- Ag2TiSe3 in Cmc21: MACE-MPA-0 (machine-learned potential) (remark: without LO-TO splitting) highest Γ-point phonon frequency 296 1/cm
- Au2CuSn4 in C2/m, at 1.5 GPa: r2SCAN meta-GGA density of states N(E) averaged over approximately EF ± 0.2 eV 0.312 states/eV per atom
- Rh3Ni7 in C2/m: MACE-MPA-0 (machine-learned potential) G_Hill 94.45 GPa, Young's modulus (Voigt–Reuss–Hill average) 246.9 GPa, VRH Poisson's ratio 0.307, polycrystalline longitudinal sound velocity 5.853 km s⁻¹, isotropic aggregate VS 3.088 km s⁻¹, Debye temperature from elastic wave velocities 448.2 K
- TaCuSi in P63/mmc, on the lattice of HfCuSi: DFT (PBEsol) compression modulus 141 GPa
- Ta3VO8 in I-42m: r2SCAN meta-GGA formation enthalpy -2.74 eV per atom
- Pd7Sn3 in C2/m, under biaxial strain of +3% in the (001) plane, other dimensions fixed: HSE06 hybrid DFT calculated energy band gap 0.00 eV
- MoNi2Ag in P4/mmm: PET-OMat-S (machine-learned potential) formation enthalpy 0.09 eV per atom
- PbGe4O9 in C2, +3.6% strain along [100], no Poisson relaxation: GW (G₀W₀@r2SCAN) calculated lowest direct bandgap 5.417 eV
- GeSb4Se7 in P-3m1: vdW-DF2 (remark: doubtful: it includes the strain energy of another functional's geometry) formation enthalpy -0.16 eV per atom
- CrRhPd6 in P4/mmm, -3% biaxial strain in the (110) plane, other dimensions held: PBEsol+DMFT largest screened d-shell local moment in the paramagnetic phase 3.856 Bohr magnetons, highest instantaneous on-site magnetic moment of the d electrons 4.033 Bohr magnetons
- Fe2Co5Ni3 in P3m1: PET-OMat-S (machine-learned potential) G_Hill 71.19 GPa, Young's modulus (Voigt–Reuss–Hill average) 184.7 GPa, C11 275.6 GPa, C12 133.0 GPa, C13 67.25 GPa, C33 283.1 GPa
- CsBaP in P4/nmm: MACE-MPA-0 (machine-learned potential) C44 8.11 GPa, VRH Poisson's ratio 0.241